Simulation summary

With rev-vdW-DF2, we obtain for the dissociation of adsorbed SiClCH3 into adsorbed CH3 and SiCl on Si-terminated hexagonal MoSi2(10-11) (remark: this method missed its lab check) an activation barrier from the adsorbed reactant of 1.16 eV. With optB88-vdW//rev-vdW-DF2, we obtain for the dissociation of adsorbed Hacac into adsorbed acac and H on Mo(111) (Hacac: acetylacetone (enol), acac: acetylacetonate) (remark: the same calculation in rev-vdW-DF2 missed its lab check) an activation barrier from the adsorbed reactant of 0.54 eV and an energy of the transition state relative to the gas-phase reactant of -1.98 eV. Calculations on the transfer of an N,N'-diisopropylacetamidinato ligand from Al(iPr-amd)(CH3)2* to the Al/Co-terminated CoAl(110) surface, leaving Al(CH3)2* (iPr-amd: N,N'-diisopropylacetamidinate) with r²SCAN+rVV10//rev-vdW-DF2 (remark: the same calculation in rev-vdW-DF2 missed its lab check; the slab's lower magnetic state isn't used) yield an activation barrier from the adsorbed reactant of 0.10 eV and an energy of the transition state relative to the gas-phase reactant of -1.50 eV. Calculations on the reaction Ni(tmeda)Cl2* → Ni(CH3N(CH2)CH2CH2N(CH3)CH3)Cl2* + H* on Al/Ni-terminated NiAl(110) (tmeda: tetramethylethylenediamine) with optB88-vdW//rev-vdW-DF2 (remark: the same calculation in rev-vdW-DF2 missed its lab check; the barrier may be too low, as DFT didn't follow the whole path) yield an activation barrier from the adsorbed reactant of 1.43 eV and an energy of the transition state relative to the gas-phase reactant of -0.33 eV. Calculations on decomposition of surface-bound SiH2F to SiH2* and F* on Ru/Si-terminated CsCl-type RuSi (110) with r²SCAN+rVV10//rev-vdW-DF2 (remark: the same calculation in rev-vdW-DF2 missed its lab check; the top lies below the separated reactants or products) yield an activation barrier from the adsorbed reactant of 0.97 eV. Calculations on the surface reaction CH3CH2C(O)CHCHCHCH_ads → CH3CHC(O)CHCHCHCH_ads + H_ads on single-crystal Rh(111) with r²SCAN+rVV10//rev-vdW-DF2 (remark: the same calculation in rev-vdW-DF2 missed its lab check; the slab's lower magnetic state isn't used) yield an activation barrier from the adsorbed reactant of 0.28 eV. Calculations on CHCCHCC(a) → CCHCC(a) + CH(a) on the ruthenium (0001) surface with r²SCAN+rVV10//rev-vdW-DF2 (remark: the same calculation in rev-vdW-DF2 missed its lab check) yield an activation barrier from the adsorbed reactant of 1.25 eV. Calculations on the surface reaction CHNH_ads → CNH_ads + H_ads on NiSi(111), Ni/Si termination with optB88-vdW//rev-vdW-DF2 (remark: the same calculation in rev-vdW-DF2 missed its lab check) yield an activation barrier from the adsorbed reactant of 1.60 eV.